Simulation summary

Q: What does SevenNet-0 (machine-learned potential) give for monoclinic SrSnS2 [P2_1/c]?
A: The average volume per atom is 27.6 Å^3/atom.

Q: What does PET-OMat-S (machine-learned potential) give for tetragonal RuNiAl2 [P4/mmm] (under uniaxial strain of -0.8% in the [001] direction)?
A: The average volume per atom is 12.8 Å^3/atom.

Q: What does DFT-PBE give for monoclinic Hf2TiN3 [C2/m] (under uniaxial strain of +1.2% in the [001] direction)?
A: The average volume per atom is 11.2 Å^3/atom.

Task: estimate the DFT-PBEsol result for tetragonal Fe2Pt3Pd3 [P4mm].
Answer: average volume per atom 14.2 Å^3/atom

Task: estimate the DFT-PBE result for Pb2ScTaO6 [Pmm2].
Answer: average volume per atom 14.2 Å^3/atom

Task: estimate the DFT-PBEsol result for trigonal InGaNSb [P3m1] ((0001) in-plane biaxial strain of -1%).
Answer: average volume per atom 21.2 Å^3/atom

Q: What does PET-MAD-S 1.6+D3(BJ) (machine-learned potential) give for In3GaTe2S2 [P3m1] (+0.75% biaxial strain in the (0001) plane)?
A: The average volume per atom is 29.7 Å^3/atom.

Task: estimate the DFT-PBE result for orthorhombic V2MoN3 [Immm].
Answer: average volume per atom 9.2 Å^3/atom